- HfZr2N4 [Fd-3m]: r2SCAN meta-GGA shear modulus 98 GPa, Young's modulus 255 GPa
- Ni2MnO3 [P-3m1]: r2SCAN meta-GGA calculated band-gap energy 1.81 eV
- AcTa2O6 [Pmma]: r²SCAN+rVV10 magnetic moment per atom 0.00 μB per atom
- SrCaV2O6 [Pmn2_1]: r2SCAN meta-GGA (remark: the magnetic order is undecided) maximum on-site magnetic moment 0.82 Bohr magnetons, net magnetization 0.21 T, abs((N_↑ − N_↓)/(N_↑ + N_↓)) at E_F 100 %, energy of the lowest non-ferromagnetic order relative to the ferromagnetic state 0.0 meV per magnetic atom
- Ac3AsSe2 [Immm]: r²SCAN+rVV10 heat of formation -2.08 eV/atom
- Mg3ZnO4 [Pm-3m]: r2SCAN meta-GGA LTC in the direction of easiest heat flow at 300 K from the phonon Boltzmann equation at the r2SCAN level 23.15 W/(m K)
- ScGa [Pm-3m], spin-orbit: if heavy: r2SCAN meta-GGA logarithmic average phonon frequency ω_log in r2SCAN, including any spin-orbit correction 14.2 meV, product λ⟨ω²⟩ of EPC constant and mean square phonon frequency in r2SCAN, with any SOC correction 81 meV²
- Ba4GeAs4 [P-43n]: HSE06 hybrid DFT calculated band-gap energy 1.47 eV
- Ir4GaGe3 [R3], gap: HSE06: an index that was given by hand (remark: with an index that was given by hand) mask's best-focus shift between two pitches 6.7 nm, thickness for OD 3 at 193 nm 51 nm, contrast of the reticle's dense line/space pattern 98.6 %, 193 nm refractive index (RI) of the film 2.80, 193 nm k value of the film 2.00
- V3Cr3GeSi [Ia-3]: DFT (PBEsol) density 7.09 g/cc, ΔE vs. competing phases -2 meV atom⁻¹, DOS at E_F 0.43 per eV per atom
- TmTh2Pt2AgSn3 [P3m1], temperature: 300, carriers: holes, doping: 19: AMSET in r²SCAN AMSET-calculated hole mobility μ_h at 300 K 492 cm² V⁻¹ s⁻¹, p-type Seebeck coefficient S (10¹⁹ cm⁻³, 300 K, AMSET) 312 μV/K, peak thermoelectric power factor (PF) for holes calculated with AMSET at 300 K 74.2 μW/(cm K²)
- Nb3C2N [P6_3/mmc], (10-10) facet: r2SCAN meta-GGA WF 3.69 eV
- 9R Li: r2SCAN meta-GGA heat of formation 0.00 eV/atom
- Cs2TlInAs2 [Ibam]: r²SCAN+rVV10 atomic volume 34.9 Å^3/atom
- Cr4CN3 [P-6m2]: r2SCAN meta-GGA shear modulus 239 GPa, Young's modulus 575 GPa
- Pb3Sn [P6_3/m]: r²SCAN+rVV10 atomic volume 29.5 Å^3/atom
- Cu6TiGeTa6O22 [R-3]: r²SCAN+U heat of formation -2.42 eV/atom
- Ca2RhVO6 [P21/c]: r²SCAN+U optical dielectric constant 11.31, lowest optical phonon frequency 115 1/cm, highest zone-centre vibrational frequency including the LO shift 745 1/cm, refractive index for light polarised along the slowest principal axis 3.42, max. principal BEC of V 10.76 e
- SiS2F12 [P-3]: the Bethe-Salpeter equation for an X-ray absorption spectrum (on r²SCAN's bands) S K-edge XANES first-peak cross section (BSE) 1.54 Mb
- LaScPd2Bi2 [R3m]: r2SCAN meta-GGA density 8.96 g/cc, ΔE vs. competing phases 29 meV atom⁻¹, crystal binding energy relative to isolated atoms 4.43 eV/atom
- InAl2Sb3 [Cc]: r²SCAN+rVV10 lattice thermal conductivity along the a axis at 300 K from the Boltzmann transport equation with r2SCAN 16.32 W/(m K), r2SCAN lattice thermal conductivity κ_L in the b direction at 300 K from the phonon Boltzmann equation 14.86 W/(m K), lattice thermal conductivity along the c axis at 300 K (BTE, r2SCAN) 15.21 W/(m K), phonon MFP at 50% of cumulative κ_L at 300 K from the Boltzmann transport equation with r2SCAN 545.6 nm, directionally averaged lattice thermal conductivity κ_l at 300 K for a monoisotopic composition (Peierls–Boltzmann equation, r2SCAN) 15.77 W/(m K), r2SCAN BTE 4ph share of heat-carrying phonon scattering at T = 300 K 13.0 %
- MgCd2ZnSb4 [Pc], temperature: 600, bands: hse06, carriers: holes, doping: 19: AMSET without the carriers' screening of phonons (r²SCAN's bands fitted to HSE06's, with spin-orbit coupling) AMSET-calculated hole mobility μ_h at 600 K 114 cm² V⁻¹ s⁻¹, hole drift mobility along the second-best axis at T = 600 K from AMSET 64 cm² V⁻¹ s⁻¹, fraction of hole scattering due to polar phonons in the pure crystal at 600 K 97 %, intrinsic hole–polar-phonon scattering rate at 600 K 45.7 per ps, hole mobility at p = 10¹⁹ cm⁻³ and 600 K (AMSET) 97 cm² V⁻¹ s⁻¹, AMSET-predicted p-type electrical conductivity at a carrier density of 10¹⁹ cm⁻³ and T = 600 K 155 S/cm
- PtTe4 [R-3m]: r²SCAN+rVV10 energy width of the hyperbolic regime 0.00 eV, chroma in the L*a*b* color space 3, lightness index L* 94, CIELAB a* 0.00, b* value 3, minimum plasma frequency over polarization directions 7.32 eV
- Ag6Sn3Ge3Si4P12 [Cm], (121) surface: r²SCAN+rVV10 (remark: may be polar) E_surf 1.05 J/m^2